| Formula | System | Theory | Remark | Result |
|---|---|---|---|---|
| a-In-Ga-O (cation ratio In:Ga = 1:1) | In atom (bonded to 4 O and 1 H; to 5 O without the defect; 2.10 Å from the defect) at an O vacancy holding one H (charge +1; as H on metal; the missing O was bonded to 3 In and 1 Ga; nearest metals In at 2.0 Å, In at 2.1 Å, Ga at 2.4 Å, In at 2.6 Å and In at 3.8 Å) | LAK on r²SCAN geometries | such values missed their lab check, which had only other elements; a learned potential made the glass | ¹¹⁵In C_Q -221 MHz |
| non-crystalline In–Ga–Zn oxide with [In]:[Ga]:[Zn] = 10:1:1 | In atom (bonded to 4 O; to 5 O without the defect; 3.34 Å from the defect) at an O vacancy (charge +2; the missing O was bonded to 2 In and 1 Zn; nearest metals In at 2.4 Å, Zn at 2.5 Å, In at 2.6 Å, In at 3.3 Å and In at 3.6 Å) | LAK on r²SCAN geometries | such values missed their lab check, which had only other elements; a learned potential made the glass; the structure isn't a minimum in HSE06; includes a lasting rearrangement of the glass | ¹¹⁵In C_Q 200 MHz |
| amorphous In-Ga oxide (In:Ga = 2:1) | In atom (bonded to 5 O; to 6 O without the defect; 2.45 Å from the defect) at an O vacancy holding one H (charge +1; as H on metal; the missing O was bonded to 2 In and 1 Ga; nearest metals In at 1.9 Å, Ga at 2.0 Å, In at 2.5 Å, In at 3.4 Å and In at 3.4 Å) | LAK on r²SCAN geometries | such values missed their lab check, which had only other elements; a learned potential made the glass | ¹¹⁵In C_Q 291 MHz |
| amorphous In-Ga oxide (In:Ga = 3:1) | In atom (bonded to 6 O; 3.94 Å from the defect) at an O vacancy (charge +2; the missing O was bonded to 3 In and 1 Ga; nearest metals In at 2.1 Å, In at 2.2 Å, In at 2.6 Å, Ga at 2.6 Å and In at 3.6 Å) | DFT-r2SCAN | such values missed their lab check, which had only other elements; a learned potential made the glass | ¹¹⁵In C_Q -233 MHz; asymmetry parameter η of the electric field gradient tensor 0.54 |
| a-InGaZnO₄ (cooling rate 3 K/ps) | In atom (neighbours O at 2.03, 2.10, 2.10, 2.29 and 2.36 Å; nearest metal Zn at 3.08 Å; 2.25 Å from the defect) at an O vacancy (charge +2; the missing O was bonded to 1 In and 1 Ga; nearest metals In at 2.3 Å, Zn at 2.9 Å, Ga at 3.1 Å, In at 3.2 Å and In at 3.3 Å) | DFT-r2SCAN | such values missed their lab check, which had only other elements; a learned potential made the glass; includes a lasting rearrangement of the glass | ¹¹⁵In C_Q -345 MHz; asymmetry parameter η of the electric field gradient tensor 0.55 |
| amorphous In-Ga-Zn oxide (In:Ga:Zn = 5:1:3) | In atom (with a share of the trapped electrons; neighbours O at 2.14, 2.19, 2.24 and 2.25 Å; nearest metal In at 2.91 Å; 2.26 Å from the defect) at an O vacancy holding one H (charge -1; as H on metal; the missing O was bonded to 2 In and 2 Zn; nearest metals Zn at 1.7 Å, Zn at 2.0 Å, In at 2.3 Å, In at 2.4 Å and Ga at 3.5 Å) | LAK on r²SCAN geometries | such values missed their lab check, which had only other elements; a learned potential made the glass; it may ionize in a larger cell; metals trap two of the electrons, and in HSE06 such forms are almost never as stable as charge +1 | ¹¹⁵In C_Q -220 MHz; asymmetry parameter η of the electric field gradient tensor 0.78 |
| non-crystalline In–Ga–Zn oxide with [In]:[Ga]:[Zn] = 4:2:3 | In atom (bonded to 6 O; 3.56 Å from the defect) at an O vacancy holding one H (charge -1; as H on metal; the missing O was bonded to 1 In, 1 Ga and 2 Zn; nearest metals Zn at 1.6 Å, Ga at 1.7 Å, Zn at 2.0 Å, In at 2.6 Å and Zn at 3.2 Å) | HSE06 on r²SCAN geometries | such values missed their lab check, which had only other elements; a learned potential made the glass; it may ionize in a larger cell; metals trap two of the electrons, and in HSE06 such forms are almost never as stable as charge +1 | ¹¹⁵In C_Q -142 MHz |
| a-In-Zn-O (cation ratio In:Zn = 5:1) | In atom (bonded to 6 O; 3.11 Å from the defect) at interstitial H (charge +1; as a hydroxyl; nearest metals In at 2.4 Å, In at 2.6 Å, Zn at 2.8 Å, In at 2.8 Å and In at 2.8 Å) | HSE06 on r²SCAN geometries | such values missed their lab check, which had only other elements; a learned potential made the glass | ¹¹⁵In C_Q -189 MHz |
| amorphous In-Ga-Zn oxide (In:Ga:Zn = 5:1:6) | In atom (bonded to 6 O at 2.11 to 2.36 Å), defect-free, quenched sample 7 | LAK on r²SCAN geometries | such values missed their lab check, which had only other elements; a learned potential made the glass; the sign means little, as η is near 1 | ¹¹⁵In C_Q 168 MHz |
| a-In-Zn-O (cation ratio In:Zn = 1:5) | In atom (bonded to 5 O; 3.11 Å from the defect) at an O vacancy (charge +2; the missing O was bonded to 1 In and 3 Zn; nearest metals Zn at 2.4 Å, Zn at 2.5 Å, Zn at 2.7 Å, Zn at 3.1 Å and In at 3.1 Å) | HSE06 on r²SCAN geometries | such values missed their lab check, which had only other elements; a learned potential made the glass; includes a lasting rearrangement of the glass | ¹¹⁵In C_Q 476 MHz |
| amorphous In-Ga-Zn oxide (In:Ga:Zn = 3:1:1) | In atom (bonded to 5 O; 3.77 Å from the defect) at an O vacancy (charge 0; the missing O was bonded to 3 In; nearest metals In at 1.7 Å, In at 1.9 Å, In at 2.0 Å, In at 3.6 Å and Zn at 3.7 Å) | LAK on r²SCAN geometries | such values missed their lab check, which had only other elements; a learned potential made the glass | ¹¹⁵In C_Q -227 MHz |
| a-In₂O₃ | In atom (with a share of the trapped electrons; neighbours O at 2.18, 2.25, 2.25 and 2.26 Å; nearest metal In at 3.08 Å; 1.91 Å from the defect) at an O vacancy with one H 3.8 Å away (charge -1; as H on metal; the missing O was bonded to 3 In; the metals nearest to the vacant site are In at 1.8 Å, In at 1.9 Å, In at 2.2 Å, In at 3.5 Å and In at 3.5 Å) | HSE06 on r²SCAN geometries | such values missed their lab check, which had only other elements; a learned potential made the glass; it may ionize in a larger cell; metals trap two of the electrons, and in HSE06 such forms are almost never as stable as charge +1; the sign means little, as η is near 1 | ¹¹⁵In C_Q 223 MHz; asymmetry parameter η of the electric field gradient tensor 0.91 |
| non-crystalline In–Ga–Zn oxide with [In]:[Ga]:[Zn] = 4:1:1 | In atom (bonded to 6 O; 2.69 Å from the defect) at interstitial H (charge +1; as a hydroxyl; nearest metals Ga at 2.3 Å, Ga at 2.6 Å, In at 2.7 Å, Zn at 3.2 Å and In at 3.2 Å) | LAK on r²SCAN geometries | such values missed their lab check, which had only other elements; a learned potential made the glass | ¹¹⁵In C_Q 121 MHz |
| a-In-Zn-O (cation ratio In:Zn = 1:2) | In atom (bonded to 4 O; 3.68 Å from the defect) at an O vacancy holding two H (charge +2; as one H on metal and a hydroxyl; the missing O was bonded to 1 In and 3 Zn; nearest metals Zn at 1.7 Å, In at 1.9 Å, Zn at 2.2 Å, Zn at 2.7 Å and In at 3.3 Å) | LAK on r²SCAN geometries | such values missed their lab check, which had only other elements; a learned potential made the glass; the sign means little, as η is near 1 | ¹¹⁵In C_Q 179 MHz |
| non-crystalline In–Ga–Zn oxide with [In]:[Ga]:[Zn] = 1:2:1 | In atom (bonded to 4 O and 1 H; to 5 O without the defect; 2.26 Å from the defect) at an O vacancy holding one H (charge +1; as H on metal; the missing O was bonded to 2 In and 1 Ga; nearest metals Ga at 1.9 Å, In at 2.3 Å, In at 2.3 Å, Zn at 3.0 Å and In at 3.7 Å) | LAK on r²SCAN geometries | such values missed their lab check, which had only other elements; a learned potential made the glass | ¹¹⁵In C_Q -273 MHz |
| amorphous In-Ga oxide (In:Ga = 1:5) | In atom (bonded to 6 O; 2.40 Å from the defect) at interstitial H (charge +1; as a hydroxyl; nearest metals Ga at 2.3 Å, In at 2.4 Å, Ga at 2.5 Å, In at 2.7 Å and Ga at 2.8 Å) | LAK on r²SCAN geometries | such values missed their lab check, which had only other elements; a learned potential made the glass; the sign means little, as η is near 1 | ¹¹⁵In C_Q -231 MHz |
| amorphous In-Ga-Zn oxide (In:Ga:Zn = 3:2:1) | In atom (bonded to 6 O at 2.16 to 2.29 Å), defect-free, quenched sample 3 | r²SCAN with semicore states | such values missed their lab check, which had only other elements; a learned potential made the glass | ¹¹⁵In C_Q -185 MHz |
| a-In-Ga-O (cation ratio In:Ga = 1:2) | In atom (with a share of the trapped electrons; neighbours O at 2.19, 2.21, 2.26, 2.29 and 2.44 Å; nearest metal Ga at 2.58 Å; 2.74 Å from the defect) at interstitial H (charge -1; as a hydroxyl; nearest metals Ga at 2.4 Å, In at 2.7 Å, Ga at 2.8 Å, Ga at 3.1 Å and Ga at 3.2 Å) | DFT-r2SCAN | such values missed their lab check, which had only other elements; a learned potential made the glass; metals trap two of the electrons, and in HSE06 such forms are almost never as stable as charge +1; includes a lasting rearrangement of the glass | ¹¹⁵In C_Q -177 MHz; asymmetry parameter η of the electric field gradient tensor 0.79 |
| a-In-Zn-O (cation ratio In:Zn = 1:1) | In atom (bonded to 6 O; to 5 O without the defect; 2.84 Å from the defect) at interstitial H (charge +1; as a hydroxyl; nearest metals In at 2.6 Å, In at 2.7 Å, In at 2.8 Å, Zn at 3.0 Å and In at 3.1 Å) | DFT-r2SCAN | such values missed their lab check, which had only other elements; a learned potential made the glass | ¹¹⁵In C_Q -183 MHz; asymmetry parameter η of the electric field gradient tensor 0.71 |
| non-crystalline In–Ga–Zn oxide with [In]:[Ga]:[Zn] = 1:4:1 | In atom (bonded to 5 O; 3.96 Å from the defect) at an O vacancy holding one H (charge -1; as H on metal; the missing O was bonded to 1 In and 2 Ga; nearest metals In at 1.8 Å, Ga at 1.8 Å, Ga at 2.4 Å, Ga at 3.2 Å and Ga at 3.3 Å) | DFT-r2SCAN | such values missed their lab check, which had only other elements; a learned potential made the glass; metals trap two of the electrons, and in HSE06 such forms are almost never as stable as charge +1 | ¹¹⁵In C_Q -147 MHz; asymmetry parameter η of the electric field gradient tensor 0.67 |
| a-In-Zn-O (cation ratio In:Zn = 2:1) | In atom (bonded to 5 O; 3.52 Å from the defect) at an O vacancy (charge +2; the missing O was bonded to 2 In and 2 Zn; nearest metals Zn at 2.1 Å, In at 2.4 Å, Zn at 2.5 Å, In at 2.7 Å and In at 3.2 Å) | LAK on r²SCAN geometries | such values missed their lab check, which had only other elements; a learned potential made the glass | ¹¹⁵In C_Q 200 MHz |
| non-crystalline In–Ga–Zn oxide with [In]:[Ga]:[Zn] = 3:1:2 | In atom (with a share of the trapped electrons; neighbours O at 2.06, 2.15 and 2.16 Å; nearest metal In at 2.87 Å; 1.28 Å from the defect) at an O vacancy with one H 4.0 Å away (charge -1; as H on metal; the missing O was bonded to 2 In and 2 Zn; the metals nearest to the vacant site are In at 1.3 Å, In at 1.7 Å, In at 2.8 Å, Zn at 3.8 Å and Ga at 3.8 Å) | HSE06 on r²SCAN geometries | such values missed their lab check, which had only other elements; a learned potential made the glass; metals trap two of the electrons, and in HSE06 such forms are almost never as stable as charge +1 | ¹¹⁵In C_Q 398 MHz; asymmetry parameter η of the electric field gradient tensor 0.53 |
| non-crystalline In–Ga–Zn oxide with [In]:[Ga]:[Zn] = 1:3:2 | In atom (bonded to 6 O at 2.05 to 2.32 Å), pristine, quenched model 6 | LAK on r²SCAN geometries | such values missed their lab check, which had only other elements; a learned potential made the glass | ¹¹⁵In C_Q 208 MHz |
| amorphous In-Ga-Zn oxide (In:Ga:Zn = 2:3:1) | In atom (bonded to 6 O; 2.96 Å from the defect) at an O vacancy (charge +2; the missing O was bonded to 1 In and 2 Ga; nearest metals Ga at 1.9 Å, Ga at 2.3 Å, In at 2.5 Å, In at 3.0 Å and Ga at 3.2 Å) | LAK on r²SCAN geometries | such values missed their lab check, which had only other elements; a learned potential made the glass | ¹¹⁵In C_Q -186 MHz |